Calculated properties

binary-encounter-Bethe (BEB) theory on G0W0 levels//ωB97X-D3(BJ) run on gaseous Ga(acac), name: (acetylacetonato)gallium (remark: not checked against measurements) finished: k_ion (Maxwellian electrons, kBT = 2 eV) = 6.6e-16 m³/s, k_ion (Maxwellian electrons, kBT = 3 eV) = 4.5e-15 m³/s, k_ion (Maxwellian electrons, kBT = 5 eV) = 2.6e-14 m³/s, k_ion (Maxwellian electrons, kBT = 10 eV) = 1.3e-13 m³/s
binary-encounter-Bethe (BEB) theory on G0W0 levels//ωB97X-D3(BJ) run on gaseous nPrCOOH, name: butyric acid (remark: not checked against measurements) finished: k_ion (Maxwellian electrons, kBT = 2 eV) = 1.5e-16 m³/s, k_ion (Maxwellian electrons, kBT = 3 eV) = 1.6e-15 m³/s, k_ion (Maxwellian electrons, kBT = 5 eV) = 1.3e-14 m³/s, k_ion (Maxwellian electrons, kBT = 10 eV) = 8.1e-14 m³/s
binary-encounter-Bethe (BEB) theory on Hartree-Fock orbitals with an ωB97M-V threshold run on gaseous Cu(nacnac)(SMe2), name: (dimethyl sulfide)(N,N'-dimethyl-2,4-pentanediiminato)copper (remark: not checked against measurements) finished: k_ion (Maxwellian electrons, kBT = 2 eV) = 1.8e-15 m³/s, k_ion (Maxwellian electrons, kBT = 3 eV) = 9.1e-15 m³/s, k_ion (Maxwellian electrons, kBT = 5 eV) = 4.5e-14 m³/s, k_ion (Maxwellian electrons, kBT = 10 eV) = 2.2e-13 m³/s
binary-encounter-Bethe (BEB) theory on G0W0 levels//ωB97X-D3(BJ) run on gaseous SiH(NiPr2), name: (diisopropylamido)hydridosilicon (remark: not checked against measurements) finished: k_ion (Maxwellian electrons, kBT = 2 eV) = 8.6e-16 m³/s, k_ion (Maxwellian electrons, kBT = 3 eV) = 6e-15 m³/s, k_ion (Maxwellian electrons, kBT = 5 eV) = 3.6e-14 m³/s, k_ion (Maxwellian electrons, kBT = 10 eV) = 1.8e-13 m³/s
binary-encounter-Bethe (BEB) theory on G0W0 levels//ωB97X-D3(BJ) run on gaseous SeH(SiMe3), name: hydrido(trimethylsilyl)selenium (remark: not checked against measurements) finished: k_ion (Maxwellian electrons, kBT = 2 eV) = 6.3e-16 m³/s, k_ion (Maxwellian electrons, kBT = 3 eV) = 4.7e-15 m³/s, k_ion (Maxwellian electrons, kBT = 5 eV) = 2.9e-14 m³/s, k_ion (Maxwellian electrons, kBT = 10 eV) = 1.4e-13 m³/s
binary-encounter-Bethe (BEB) theory on G0W0 levels//ωB97X-D3(BJ) run on gaseous Ir(PH3), name: (phosphine)iridium (remark: not checked against measurements) finished: k_ion (Maxwellian electrons, kBT = 2 eV) = 1.7e-15 m³/s, k_ion (Maxwellian electrons, kBT = 3 eV) = 8.8e-15 m³/s, k_ion (Maxwellian electrons, kBT = 5 eV) = 3.8e-14 m³/s, k_ion (Maxwellian electrons, kBT = 10 eV) = 1.4e-13 m³/s
binary-encounter-Bethe (BEB) theory on G0W0 levels//ωB97X-D3(BJ) run on gaseous Cr(CO)4(OH2), name: aquatetracarbonylchromium (remark: not checked against measurements) finished: k_ion (Maxwellian electrons, kBT = 2 eV) = 9.7e-16 m³/s, k_ion (Maxwellian electrons, kBT = 3 eV) = 5.1e-15 m³/s, k_ion (Maxwellian electrons, kBT = 5 eV) = 2.6e-14 m³/s, k_ion (Maxwellian electrons, kBT = 10 eV) = 1.3e-13 m³/s
binary-encounter-Bethe (BEB) theory on G0W0 levels//ωB97X-D3(BJ) run on gaseous PtOCl2, name: dichlorooxoplatinum (remark: not checked against measurements; a ground state's spin is unsure) finished: k_ion (Maxwellian electrons, kBT = 2 eV) = 2.4e-16 m³/s, k_ion (Maxwellian electrons, kBT = 3 eV) = 2.3e-15 m³/s, k_ion (Maxwellian electrons, kBT = 5 eV) = 1.7e-14 m³/s, k_ion (Maxwellian electrons, kBT = 10 eV) = 9.2e-14 m³/s